{"formula": "FeB₂", "sg": "Pnma", "xc": "r2SCAN", "density [g/cm³]": 5.90, "cohesive energy [eV/atom]": 5.65}
{"formula": "La₂TiIrO₆", "sg": "P2₁/c", "xc": "r2SCAN", "density [g/cm³]": 8.08, "energy above competing phases [meV/atom]": 202, "cohesive energy [eV/atom]": 6.55}
{"formula": "Y₂RuIr₃", "sg": "R3̄m", "xc": "r2SCAN", "density [g/cm³]": 13.28, "energy above competing phases [meV/atom]": -3, "cohesive energy [eV/atom]": 6.73, "states at Fermi level [per eV per atom]": 0.61}
{"formula": "CsKBa₄O₅", "sg": "P2/m", "xc": "r²SCAN+rVV10", "density [g/cm³]": 5.30, "energy above competing phases [meV/atom]": 19, "cohesive energy [eV/atom]": 4.63}
{"formula": "NaMgSbO₄", "sg": "I4̄2d", "xc": "r2SCAN", "density [g/cm³]": 4.57, "energy above competing phases [meV/atom]": 74, "cohesive energy [eV/atom]": 4.44}
{"formula": "CsSn₁₅Te₁₅F", "sg": "P1", "xc": "r²SCAN+rVV10", "density [g/cm³]": 6.05, "cohesive energy [eV/atom]": 3.23}
{"formula": "Cu₅V₁₂O₃₀", "sg": "C2/m", "xc": "r2SCAN", "density [g/cm³]": 4.40, "energy above competing phases [meV/atom]": 4, "cohesive energy [eV/atom]": 5.65, "states at Fermi level [per eV per atom]": 0.21}
{"formula": "Cu2Cd4ZnInS8", "sg": "P-42m", "xc": "r2SCAN", "density [g/cm³]": 4.67, "energy above competing phases [meV/atom]": 46, "cohesive energy [eV/atom]": 3.16, "states at Fermi level [per eV per atom]": 0.33}
{"formula": "Ag₁₅Sn₇TcBSe₈S₁₆", "sg": "P1", "xc": "r²SCAN+rVV10", "density [g/cm³]": 5.29, "energy above competing phases [meV/atom]": 104, "cohesive energy [eV/atom]": 3.49}
{"formula": "KNaLiBiO₄", "sg": "P2/c", "xc": "r²SCAN+rVV10", "density [g/cm³]": 5.43, "energy above competing phases [meV/atom]": 23, "cohesive energy [eV/atom]": 3.77}
{"formula": "BaAgTeF", "sg": "P4/nmm", "xc": "r²SCAN+rVV10", "density [g/cm³]": 6.65, "energy above competing phases [meV/atom]": -57, "cohesive energy [eV/atom]": 4.41}
{"formula": "HgCdZn₂Ti₉N₈", "sg": "R3m", "xc": "r2SCAN", "density [g/cm³]": 6.81, "energy above competing phases [meV/atom]": 19, "cohesive energy [eV/atom]": 5.55, "states at Fermi level [per eV per atom]": 0.46}